Calculated properties

Compound & Space group & System & Method & Result \\
\hline
delafossite AgAlO2 & R-3m & - & GGA-PBEsol & arithmetic mean of the Voigt and Reuss shear moduli 65.29 GPa; VRH Young's modulus 173.8 GPa; elastic constant C11 303.8 GPa; elastic constant C12 85.94 GPa; elastic constant C13 73.53 GPa \\
Ta2Cu & P21/m & - & PET-MAD-S 1.6 (machine-learned potential) & arithmetic mean of the Voigt and Reuss shear moduli 57.51 GPa; VRH Young's modulus 154.6 GPa; Poisson's ratio νH in the Hill approximation 0.344; polycrystalline longitudinal sound velocity 4.043 km/s; polycrystalline transverse sound velocity 1.972 km/s; θD^el 262.2 K \\
Sr2AuCuAs2 & P-6m2 & - & GGA-PBEsol & arithmetic mean of the Voigt and Reuss shear moduli 36.97 GPa; VRH Young's modulus 92.84 GPa; elastic constant C11 142.0 GPa; elastic constant C12 54.09 GPa; elastic constant C13 34.50 GPa; elastic constant C33 75.41 GPa \\
TiVW2 & F-43m & - & PET-OMAD-S (machine-learned potential) & arithmetic mean of the Voigt and Reuss shear moduli 50.29 GPa; VRH Young's modulus 139.5 GPa; elastic constant C11 274.4 GPa; elastic constant C12 171.5 GPa; elastic constant C44 49.52 GPa; Poisson's ratio νH in the Hill approximation 0.387 \\
Cs2CaCdP2 & P-4m2 & - & N12 & arithmetic mean of the Voigt and Reuss shear moduli 14.15 GPa; VRH Young's modulus 33.89 GPa; elastic constant C11 54.57 GPa; elastic constant C12 13.15 GPa; elastic constant C13 10.87 GPa \\
Cd4ZnSeTe4 & R3m & - & PET-OMat-S (machine-learned potential) & arithmetic mean of the Voigt and Reuss shear moduli 14.42 GPa; VRH Young's modulus 38.29 GPa; elastic constant C11 59.59 GPa; elastic constant C12 26.86 GPa; elastic constant C13 23.62 GPa; elastic constant C33 65.44 GPa \\
ZnGaAlSeS2Te & P1 & - & GGA-PBEsol & arithmetic mean of the Voigt and Reuss shear moduli 25.30 GPa; VRH Young's modulus 63.66 GPa; Poisson's ratio νH in the Hill approximation 0.258; polycrystalline longitudinal sound velocity 4.225 km/s; polycrystalline transverse sound velocity 2.412 km/s \\
Li5InO4 & P2/m & - & SevenNet-l3i5 (machine-learned potential) & arithmetic mean of the Voigt and Reuss shear moduli 53.16 GPa; VRH Young's modulus 134.0 GPa; Poisson's ratio νH in the Hill approximation 0.261; polycrystalline longitudinal sound velocity 6.647 km/s; polycrystalline transverse sound velocity 3.782 km/s; θD^el 590.1 K \\
loellingite FeAs2 & - & at a pressure of 4 GPa & GGA-PBEsol & arithmetic mean of the Voigt and Reuss shear moduli 130.2 GPa; VRH Young's modulus 314.1 GPa; Poisson's ratio νH in the Hill approximation 0.206; polycrystalline longitudinal sound velocity 6.662 km/s; polycrystalline transverse sound velocity 4.052 km/s \\
Sc2RuPd & P4/mmm & - & SevenNet-0 (machine-learned potential) & arithmetic mean of the Voigt and Reuss shear moduli 18.72 GPa; VRH Young's modulus 53.76 GPa; elastic constant C11 174.2 GPa; elastic constant C12 119.2 GPa; elastic constant C13 124.2 GPa; elastic constant C33 176.4 GPa \\
Nb4Ru3Mo2 & P-3m1 & - & MACE-MPA-0 (machine-learned potential) & arithmetic mean of the Voigt and Reuss shear moduli 84.66 GPa; VRH Young's modulus 228.7 GPa; elastic constant C11 379.5 GPa; elastic constant C12 218.5 GPa; elastic constant C13 201.9 GPa; elastic constant C33 308.8 GPa \\
Cu2InGaO4 & C2/m & - & PET-OMAD-S (machine-learned potential) & arithmetic mean of the Voigt and Reuss shear moduli 43.61 GPa; VRH Young's modulus 118.8 GPa; Poisson's ratio νH in the Hill approximation 0.362; polycrystalline longitudinal sound velocity 5.633 km/s; polycrystalline transverse sound velocity 2.620 km/s; θD^el 380.8 K \\